Computed values

When SnSi7 (space group I-42m) is calculated with vdW-DF3-opt1, the computed band gap is 0.4 eV.
We ran LDA on LaY2Si6 (space group R-3m) and found that its computed band gap is 0.0 eV.